compound; space group; system; functional; remark; density of states within about 0.4 eV of the Fermi energy [states/eV per atom]
PdS2; Pbca, orthorhombic; under uniaxial strain of -1% in the [001] direction; PBE+D3(BJ); doubtful; 0.219
InSb2Ga3N6; P31m, trigonal; -; PBEsol; -; 0.122